amorphous InGaZnO4 with a low mass density of 5.24 g cm⁻³, O atom (of a hydroxyl; neighbours Zn at 1.91 Å (which has 3 O), Zn at 1.95 Å (4 O); H at 0.968 Å; 0.97 Å from the defect) at interstitial H (charge +1; as a hydroxyl; nearest metals Zn at 2.5 Å, Zn at 2.6 Å, Ga at 3.3 Å, Zn at 3.4 Å and In at 3.4 Å)
functional: r2SCAN with half a core hole
remark: such values missed their lab check; a learned potential made the glass; includes a lasting rearrangement of the glass
O K-edge onset energy relative to that of the same atom in the defect-free cell: 2.60 eV
shift in the center of gravity of the O K-edge absorption relative to the same atom without the defect: 1.65 eV